## Ag2GeTe3 (010) (space group Cmc21), 11.4 Å slab
r²SCAN+D3(BJ)-ATM results
surface energy γ: 0.3 J/m^2

## LiCaAs (space group Pnma), (001) surface, 11.8 Å film
DFT (r2SCAN) results
ionization potential: 2.7 eV

## Si11C (space group P-4m2), Ge substituting for Si (site 4 of 6), 1 in 44
rev-vdW-DF2 results
remark: doubtful: it includes the strain energy of another functional's geometry
substitution energy: 0.1 eV

## WMoS2Te2 (space group P2/m), sheet, 2 layers
optB88-vdW results
ionization potential: 6.0 eV

## Mg3Hf2TaN6 (space group C2/m), neutral O interstitial (O(i)), pure-element reservoirs, 36-atom supercell
r²SCAN+rVV10 results
remark: doubtful: it includes the strain energy of another functional's geometry
formation energy E_f: -0.4 eV

## CoPtCuAl5 (110) (space group P4mm), 10.0 Å slab
r²SCAN+rVV10 results
vacuum work function: 4.8 eV

## KInGe2O6 (space group C2/c), (001) surface, 8.2 Å film
r²SCAN+D3(BJ)-ATM results
calculated E_g^dir: 1.209 eV

## α-SrSiO3, substitutional Ca on the Sr site (CaSr) (site 2 of 2), substitution level 1/6
hybrid DFT (HSE06) results
lattice constant a: 12.32 Å
unit-cell edge length b: 7.097 Å
c-axis length: 10.85 Å
⟨d⟩ from the doped site to its 8 NNs: 2.581 Å
change in average atomic volume: -1.954 %